Computed values

DFT-r2SCAN predicts that H migration by the interstitial mechanism in HfB2 (P6/mmm) (at the highest saddle for diffusion in three dimensions, H next to 2 B) has a QTAIM atomic charge q(H) of -0.82 e and a volume of the H atom's Bader basin of 3.8 Å^3. DFT-r2SCAN predicts that an O atom (bonded to 2 In and 1 Zn at 1.96 to 2.12 Å) in amorphous In-Ga-Zn-O (In:Ga:Zn = 3:2:1) (pristine structure from quench run 3) (remark: such values missed their lab check; a learned potential made the glass) has a ¹⁷O C_Q of 5.20 MHz and a η (EFG) of 0.04. HISS predicts that In on Si's site with added H near the interface of pseudomorphic Si0.75Ge0.25 on Si(001) (z = 3.4 Å into Si₀.₇₅Ge₀.₂₅, with z = 0 at interface 1) (remark: one site in one model; not checked against measurements) has a binding energy of H relative to a free H atom (positive if bound), charge state 0 before and after binding of 2.36 eV, an Eb vs. free H atom (EF = EV of Si₀.₇₅Ge₀.₂₅, positive when bound) of 2.36 eV, a hydrogen binding energy referenced to the isolated atom (Fermi energy at the center of the Si₀.₇₅Ge₀.₂₅ bandgap, positive if favorable) of 1.80 eV and a binding energy with respect to free atomic hydrogen for a Fermi level at the Si₀.₇₅Ge₀.₂₅ conduction-band edge (positive means favourable) of 1.21 eV. optB88-vdW//rev-vdW-DF2 gives HCOOH* → CHOH* + O* on Ir(111) already carrying 7.8 × 10¹⁴ Cl adatoms/cm² (surface cell area 1.03 nm²) (remark: the same calculation in rev-vdW-DF2 missed its lab check on clean surfaces' barriers; the layer rearranges into a higher form than its reference, and a lower one may exist; the search may have missed a lower arrangement of the layer) an intrinsic activation energy of the surface step, from the adsorbed reactant of 1.60 eV, a reverse activation energy relative to the separately adsorbed products of 0.78 eV and a transition-state energy referenced to the vapor-phase reactant of 1.25 eV. DLPNO-CCSD(T)/CBS//B3LYP-D4 plus ωB97M-V/SMD solvation predicts that aq. H₂O₂ oxidation of In(OH)₂(H₂O)-PH₂ (In-P bond, InP cluster model) (1 extra explicit H2O, etchant concentration 1 mol/L, multi-step oxidative route) (remark: this method missed its lab check; in ωB97M-V/SMD it lies below a neighboring minimum, so is no barrier from that side; includes the metal's uptake of water; the metal may hold too few waters) has a ΔG‡ of TS3 (step with 2 H transfers) with respect to the separated reactants at 25 °C of -291.6 kJ/mol. ωB97X-D3(BJ) predicts that the transition state for the gas-phase ligand-exchange reaction SiF₄ + TiCl₄ → SiClF₃ + TiCl₃F (reaction path with 2S+1 = 1) has a forming Ti–F bond length of 2.07 Å and a Mayer bond order of the developing titanium–fluorine bond of 0.33. DFT (LDA) predicts that monoclinic (P21/c) HfO2 with Ag on 6.25% of the cation sites and compensating vacancies on 4.69% of the O sites (stress-free, one quasi-random Hf30Ag2O61 cell) (remark: not checked against measurements) has a calculated band-gap energy (counting any defect levels) of 2.23 eV. LAK on r2SCAN geometries predicts that sulfur-doped BP (F-43m) with a dopant concentration of 6.7×10²⁰ atoms/cm³ (1.56% of the phosphorus replaced) (regularly spaced neutral dopants, constrained to the pristine r2SCAN cell, no SO coupling) (remark: the same calculation in HSE06 missed its lab check) has a calculated electron-induced band gap change in the pristine host (jellium model, equal carrier density) of -0.005 eV, an optical effective mass m*_opt of the dopant-free host with as many extra electrons and a uniform neutralizing background of 0.378 m0 and a bare plasma frequency ωp of the dopant-free host with equally many electrons in jellium of 1.56 eV. r2SCAN+rVV10 gives one Y atom on free-standing monolayer 1H-MoTe2 with one Mo vacancy (remark: not checked against measurements; a trap on the path costs more to leave; leaving the opening costs more) a penetration barrier through the sheet from the landing site of 0.47 eV. HSE06 + transition-state theory with a kT/h prefactor gives a Si dangling bond (backed by two Si and one O) near the interface of HfSiO4 on Si(001) (0.7 Å into the Si from interface 1, the upper (001) face of Si against HfSiO4, total charge 0, reaction: Si-H + HCl → Si-Cl + H2) (remark: one path at one site in one model; the products have a lower arrangement; not checked against measurements) a log10 of the backward rate constant in s⁻¹, including ZPE correction, at 125 °C of -5.4 and a log10 of the backward rate constant in s⁻¹, including ZPE correction, at 400 °C of 2.3. r2SCAN+rVV10//rev-vdW-DF2 gives HI on Si-terminated tetragonal WSi₂(112) with 6.4 preadsorbed I atoms per nm² (surface cell area 1.24 nm²) (remark: the same calculation in rev-vdW-DF2 missed its lab check on clean surfaces; the surface itself rearranges) an adsorption energy, with more negative values meaning stronger binding of -0.31 eV. DFT-PBEsol predicts that Bi_5/TaC(100) (clean surface) (minimum-energy configuration found, non-reacted with the surface) (remark: the same calculation in r2SCAN+rVV10 missed its lab check) has a cluster binding energy per atom vs. separated adatoms on the surface (positive = bound) of -0.14 eV, a detachment energy of one atom to an isolated adatom of 0.18 eV, a binding energy per atom relative to free atoms (positive = bound) of 3.09 eV and an E_3 + E_2 − EN (adsorbed clusters, N the total number of atoms) of 0.33 eV. r2SCAN+rVV10 predicts that the etch step (*O)2Si(OH)2 + H2O(g) → (*O)Si(OH)3 + *OH (H2O breaking the Si-O back bond; once the site has reacted with 1 H2O) on amorphous Si₂N₂O with NH₂, OH and NH surface densities of 1.7, 3.4 and 3.4 nm⁻², respectively (scission of the 1.60 Å bond at the Si with starting Si-O bonds of 1.60, 1.63, 1.63 and 1.63 Å, in-plane cell area 1.18 nm²) (remark: not checked against measurements; one patch of a glass that a learned potential made; one site of one small amorphous model; the surface is metastable, as it has a lower form) has an adsorption energy ΔE_ads of the unreacted species (more negative = more strongly bound) of -0.80 eV and a product energy relative to the separated reactants at the best site found of -1.04 eV. r2SCAN+rVV10 gives a surface O atom (bonded to 3 Hf, and to Mo of the adsorbate; 1.1 Å below the adsorbate-free surface's top heavy atom) beside the adsorbed product of the step O-MoCl4* + H2O → O-MoCl3(OH)* + HCl (earlier: MoCl5 binds at O-H and loses Cl as HCl) on hydroxylated monoclinic HfO₂ (-111) facet with 2.3 terminal OH and 2.3 μ-OH groups per nm² (areal coverage of 0.76 per square nanometer) (remark: the product may have lower forms) a min. O-Hf bond distance of 2.24 Å, a distance from O to its farthest bonded Hf neighbor of 2.43 Å and a length of the O-Mo bond to the adsorbed species of 2.05 Å. DFT-HSE06 predicts that Ir at the Ga position (Ir_Ga) in beta-Ga₂O₃ (C2/m, no. 12) (Ga site in a shell of 6 O, mean radius 2.00 Å, charge states +1 and 0 with net moments of 1 μB and 0 μB respectively) (remark: such energies were too low in their lab check) has a vertical optical emission energy, conduction band to defect, charge +1 before capture of 1.10 eV and a vertical optical transition energy for electron ionization at q = 0 of 2.67 eV. DFT-PBEsol predicts that a 2-atom rhodium cluster adsorbed on θ-TaN(0001) whose next N sites are all filled by NH (lowest-energy flat-lying configuration) (remark: an idealized termination; the flat form isn't level) has a Σq_Bader over the cluster atoms of 0.26 e and a metal–support adhesion energy of the whole cluster, with the free cluster held in its adsorbed shape (positive if bound) of 2.57 eV. optB86b-vdW on r2SCAN geometries predicts that Ir at the Ti position (Ir_Ti) in RuTi (Pm-3m, no. 221) (remark: not checked against measurements) has an Ir impurity formation energy, referenced to bulk Ir and bulk Ti of 2.43 eV. r2SCAN+rVV10//rev-vdW-DF2 gives the surface reaction CH₃CH₂OH(ads) + F(ads) → CH₃CH₂O(ads) + HF(ads) on Rh(111) bearing 9.9 preadsorbed F per nm² (surface cell area 1.01 nm²) (remark: not checked against measurements; an adsorbed state may be short-lived; the slab's lower magnetic state isn't used) a reaction energy E_rxn, non-interacting separate adsorbates of -0.45 eV. r2SCAN+rVV10//rev-vdW-DF2 predicts that SiH₃Cl* dissociating into SiH₃* and Cl* on Ru/Si-terminated RuSi (CsCl type) (110) precovered with 6.2 CO per square nanometre (surface cell area 0.97 nm²) (remark: the same calculation in rev-vdW-DF2 missed its lab check on clean surfaces' barriers; it may split as it lands) has an intrinsic activation energy of the surface step, from the adsorbed reactant of 0.91 eV. DFT-HSE06 gives Au on Si's site next to interstitial Mn in diamond cubic Si (Fd-3m) (charge +1, spin 3/2, about C3v symmetry, nucleus: Mn with 9 Si at 2.51 to 2.77 Å and 1 Au at 2.57 Å, part of the defect and with the most spin) (remark: may be spin-contaminated; sensitive to the k-mesh) a Voronoi atomic spin population ρ of 4.098 electrons, a s-orbital spin population in the atom's PAW sphere of 0.039 electrons, a p-orbital spin population in the atom's PAW sphere of 0.029 electrons and an integrated d spin density inside the atomic PAW sphere of 3.919 electrons. r2SCAN+rVV10 predicts that tetragonal (P4mm) BaTiO₃(001) sandwiched between short-circuited Cr(001) electrodes (16 cation planes thick, ending in TiO2 below and BaO above, bcc Cr strained to fit the film, abrupt single-domain model, polarized away from the top interface, reached by spontaneous reversal from the opposite polarity, at the interface that the polarization points toward) (remark: not checked against measurements) has a density of atomic contacts across the interface between film-side O and electrode-side Cr of 12.7 per nm², a minimum distance between O in the film and Cr in the electrode of 1.88 Å, an average O–Cr contact length (O in the film, Cr in the electrode) of 1.88 Å, a density of atomic contacts across the interface between film-side Ti and electrode-side Cr of 31.8 per nm², a minimum distance between Ti in the film and Cr in the electrode of 2.68 Å and an average Ti–Cr contact length (Ti in the film, Cr in the electrode) of 2.77 Å. PBEsol on r2SCAN geometries predicts that vacancy-mediated migration of Zn in CoSi₂ (Fm-3m, no. 225) (Si-substitutional, in a pair with V_Si, rich limits at Δμi = 0 or zero vacancy formation energy, whichever is reached first, without other compounds) (remark: the same calculation in r2SCAN missed its lab check; a structure wasn't relaxed in its final electronic state; an upper bound; diffusion in real samples may be far faster) has a Q with thermal equilibrium vacancies (Co-rich limit) of 3.01 eV and a Q with thermal equilibrium vacancies (Si-rich limit) of 3.88 eV. HSE06 on r2SCAN geometries predicts that a Ga atom (bonded to 4 O; 3.79 Å from the defect) at an O vacancy holding one H (charge +1; as H on metal; the missing O was bonded to 3 Ga; nearest metals Ga at 1.6 Å, Ga at 2.0 Å, Ga at 3.0 Å, Ga at 3.1 Å and Zn at 3.3 Å) in amorphous Ga-Zn-O with Ga:Zn = 5:1 (remark: such values missed their lab check; a learned potential made the glass; includes a lasting rearrangement of the glass) has a ⁷¹Ga quadrupolar coupling constant C_Q of 23.6 MHz. rev-vdW-DF2//r2SCAN+rVV10 predicts that the reaction GaCl(g) → GaCl* (adsorption of a growth species) on pristine AlAs(110) (1.36 nm² supercell) (remark: not checked against measurements) has an adsorption energy, negative when bound of -1.55 eV. ωB97X-D3(BJ) gives the transition state for the gas-phase protolysis reaction WBr₅ + CH₃CH₂OH → W(CH₃CH₂O)Br₄ + HBr (doublet PES) a forming H–Br bond length of 1.57 Å and a Mayer bond order of the developing hydrogen–bromine bond of 0.69. RPBE//rev-vdW-DF2 gives SiH(CH₃)₃(ads) → SiH(CH₃)₂(ads) + CH₃(ads) on O-covered Mo(110), initial O coverage 10.7 atoms nm⁻² (surface cell area 1.12 nm²) (remark: the layer has a lower arrangement that the search missed; a lower path, on which other bonds change too, may exist; the clean surface's value is doubtful; further bonds break past the saddle) a transition-state destabilization relative to the clean surface, both energies referenced to the gas (positive = less stable) of 0.59 eV. r2SCAN-D4//rev-vdW-DF2 gives gaseous AuC10H17N2 in the saturated vapor over solid Au2(C10H17N2)2 (C10H17N2 has SMILES CC1(C)CC2CC(C)(C)[N-]C2=N1) (molecular crystal, orthorhombic, Pbca, Z = 4) (remark: the same calculation in rev-vdW-DF2 missed its lab check on differences between like compounds; melting and decomposition are ignored; this method overstates metal-organics' vapor pressures, on average over tenfold) a vapor mole fraction yi at P_sat = 1 Torr of 8.7e-21. DFT-r2SCAN gives a Sn–C defect pair (Sn_Ge–C_Ge) in Ge-I (at the measured lattice, charge 0, C3v symmetry, local vibrational mode: the 2nd highest of 2) a harmonic vibrational frequency shift on substituting ¹³C for the defect's ¹²C of -19.4 1/cm. r2SCAN+rVV10 gives a C atom (bonded to 3 H and C) of intact adsorbed BuPO3H2 on Ru(0001) with one hcp-bound O atom per four top-layer Ru atoms (2×2 periodicity) (areal coverage of 0.57 per square nanometer) a min. C-H bond distance of 1.09 Å, a distance from C to its farthest bonded H neighbor of 1.10 Å, a length of the C–C bond of 1.52 Å and a perpendicular height above the outermost heavy atom of the adsorbate-free substrate of 2.5 Å. r2SCAN+rVV10 with HSE06 band edges gives Te on As's site in In3AlAs4 (P-43m) (an ordered alloy, with the pure elements as reservoirs) (remark: not checked against measurements) a defect formation energy at mid-gap of -0.13 eV and a lowest-formation-energy charge state at midgap of 1 e. r2SCAN on r2SCAN+rVV10 geometries gives a surface In atom (bonded to 5 O, and to N of the adsorbate; 0.9 Å below the adsorbate-free surface's top heavy atom) beside intact adsorbed aniline on bare bixbyite In2O3(111) (coverage 0.56 per nm²) an atoms-in-molecules (AIM) charge on In in the ground state of 1.89 e and a final-state Bader charge of In, including the core-hole charge of 2.32 e. PBE0-D3(BJ) on r2SCAN+rVV10 geometries predicts that the reaction La-O + CH3OH → La-OCH3 + H-O of one molecule with one La-O bond in glassy La₂O₃ (a single bond of length 2.36 Å selected for low TS energy, target La bound to 6 O, departing O bound to 4 La at 98°, 102° and 103° from the bond) (remark: the same calculation in r2SCAN+rVV10 missed its lab check on reaction energies; a learned potential made the glass; other bonds change too; the search is unsure in glasses with a metal; the molecule falls apart with no barrier; the attacked bond doesn't fully break) has an energy of reaction from the separated gas molecule and glass, negative when energetically favored of -1.05 eV.